Simulation summary

Q: What does PBEsol give for Al incorporated on the Si sublattice (site 5 of 7) in monoclinic Si7Ge (No. 8) (x_Al = 7.14%)?
A: The calculated HOMO-LUMO gap is 0.000 eV.

Q: What does revPBE+D3(BJ) give for Sb substituting for Sn in Cu2HgSnS4 (I-42m) (1 in 4)?
A: The calculated HOMO-LUMO gap is 0.000 eV.

Q: What does HSE06 give for a neutral Pt vacancy in PtPdTe4 (P21/c) (24-atom cell)?
A: The calculated HOMO-LUMO gap is 0.000 eV.

Q: What does r2SCAN0 give for Sb incorporated on the Te sublattice in trigonal Mg4S3Te (No. 156) (1 in every 4 substituted)?
A: The calculated HOMO-LUMO gap is 0.000 eV.

Q: What does SCAN give for Bi incorporated on the Sn sublattice in rock-salt SnSe (No. 225) (x_Bi = 25%)?
A: The calculated HOMO-LUMO gap is 0.000 eV.

Q: What does PBE+D3(BJ) give for Sb substituting for Se (site 4 of 4) in In3GaSe4 (P3m1) (under -2% of biaxial strain in the (0001) plane, 25% Sb)?
A: The calculated HOMO-LUMO gap is 0.000 eV.

Q: What does r²SCAN give for a neutral Te antisite on the Se site in monoclinic Hg3Cd3Se2STe3 (No. 8) (36-atom simulation cell)?
A: The calculated HOMO-LUMO gap is 0.000 eV.

Q: What does PBE+rVV10L give for trigonal TiZrS4 (No. 164)?
A: The calculated HOMO-LUMO gap is 0.016 eV.

Task: estimate the PBE+D3(BJ) result for Zn incorporated on the Ag sublattice in tetragonal Ga2CuAgSe4 (No. 82) (1 in every 4 substituted).
Answer: calculated HOMO-LUMO gap 0.000 eV

Task: estimate the PBE result for a neutral vacant Al site (site 1 of 4) in triclinic Al2GaAsSb2 (No. 1) (24-atom simulation cell).
Answer: calculated HOMO-LUMO gap 0.000 eV

Q: What does r²SCAN give for a neutral vacant In site (site 4 of 5) in monoclinic In5PAs3Sb (No. 8) (30-atom simulation cell)?
A: The calculated HOMO-LUMO gap is 0.000 eV.

Q: What does r²SCAN give for the neutral Cu interstitial in monoclinic In5PAs4 (No. 8) (30-atom simulation cell)?
A: The calculated HOMO-LUMO gap is 0.000 eV.

Q: What does PBEsol give for P incorporated on the Si sublattice (site 6 of 8) in orthorhombic Ge3Si4 (No. 44) (1 in every 16 substituted)?
A: The calculated HOMO-LUMO gap is 0.000 eV.

Q: What does PBE give for Bi on a lattice site in trigonal Te (No. 152) (1 in every 27 substituted) (remark: doubtful: the k-mesh, or the interpolation on it, may be too coarse)?
A: The calculated HOMO-LUMO gap is 0.000 eV.

Q: What does PBE0 give for Ge incorporated on the Ga sublattice (site 1 of 2) in beta-Ga2Se3 (x_Ge = 8.33%)?
A: The calculated HOMO-LUMO gap is 1.191 eV, the net μ_spin per cell is 1 μB and the largest local magnetic moment (spin contribution) is 0.159 μB.

Task: estimate the LDA result for a neutral vacant Zn site in trigonal ZnGeN2 (No. 156) (36-atom simulation cell).
Answer: calculated HOMO-LUMO gap 0.000 eV

Q: What does PBEsol give for a neutral S vacancy (site 1 of 3) in Pb3S2Se (P-1) (36-atom cell)?
A: The calculated HOMO-LUMO gap is 0.130 eV.

Task: estimate the rVV10 result for Nb incorporated on the Sn sublattice (next to 2 S and 4 Se) in monoclinic SnSSe (No. 12) (x_Nb = 25%).
Answer: calculated HOMO-LUMO gap 0.000 eV

Q: What does HSE03 give for a neutral vacant Bi site (site 1 of 2) in triclinic Bi4S3Te3 (No. 2) (30-atom simulation cell)?
A: The calculated HOMO-LUMO gap is 0.344 eV, the net μ_spin per cell is 1 μB and the largest local magnetic moment (spin contribution) is 0.293 μB.

Q: What does HSE06 give for a neutral F interstitial in MgZnO2 (P4/mmm) (32-atom cell)?
A: The calculated HOMO-LUMO gap is 2.652 eV, the net μ_spin per cell is 1 μB and the largest local magnetic moment (spin contribution) is 0.657 μB.

Task: estimate the revTPSS result for a neutral Ge vacancy (site 4 of 6) in SnSi5Ge6 (P3m1) (36-atom cell).
Answer: calculated HOMO-LUMO gap 0.000 eV

Task: estimate the PBE+D3 result for a neutral In antisite on the Te site (next to 3 In) in trigonal GaIn3Te2Se2 (No. 156) (32-atom simulation cell).
Answer: calculated HOMO-LUMO gap 0.000 eV

Q: What does PBEsol give for Sn incorporated on the As sublattice (site 1 of 8) in monoclinic Ga3InAs4 (No. 8) (1 in every 24 substituted)?
A: The calculated HOMO-LUMO gap is 0.000 eV.

Q: What does RPBE give for tetragonal ScBa2SbO6 (No. 123)?
A: The calculated HOMO-LUMO gap is 0.428 eV.

Q: What does PBEsol give for a neutral Se antisite on the Pb site in B1 PbSe (32-atom simulation cell)?
A: The calculated HOMO-LUMO gap is 0.000 eV.

Q: What does HSE06@PBE give for a neutral Se interstitial in SeS2 (C2) (24-atom cell)?
A: The calculated HOMO-LUMO gap is 2.061 eV.

Q: What does PBEsol give for a neutral As antisite on the Sb site in trigonal In3As2Sb (No. 156) (24-atom simulation cell)?
A: The calculated HOMO-LUMO gap is 0.000 eV.

Q: What does revTPSS give for a neutral Al-on-Sb antisite in Al2SbP (P-4m2) (32-atom cell)?
A: The calculated HOMO-LUMO gap is 0.000 eV.

Task: estimate the r²SCAN result for the neutral Al self-interstitial in trigonal Al3As2Sb (No. 156) (48-atom simulation cell).
Answer: calculated HOMO-LUMO gap 0.000 eV

Q: What does HSE06+D3(BJ) give for a neutral Ga antisite on the In site (site 2 of 2) in monoclinic GaInAsSb (No. 6) (32-atom simulation cell)?
A: The calculated HOMO-LUMO gap is 0.107 eV.

Q: What does r²SCAN give for the neutral Hf self-interstitial in 1T-HfSe2 (27-atom simulation cell)?
A: The calculated HOMO-LUMO gap is 0.000 eV.

Q: What does PBEsol give for Bi incorporated on the Se sublattice (6-fold site) in a sheet of Sb4SSe2Te3 (1 in every 4 substituted)?
A: The calculated HOMO-LUMO gap is 0.000 eV.